compound & symmetry & method & elastic modulus C$_{33}$ [GPa] & elastic modulus C$_{44}$ [GPa] & ν$_{VRH}$ & longitudinal sound speed in the polycrystalline material [km s⁻¹] & speed of sound (shear waves, polycrystal) [km s⁻¹] & Θ$_{D}$ (elastic) [K] \\
\hline
tetragonal CaMg$_{2}$Ag$_{3}$ & P4/mmm, no. 123 & hybrid DFT (HSE06) & 72.46 & 32.36 & 0.314 & 3.836 & 1.997 & 241.5 \\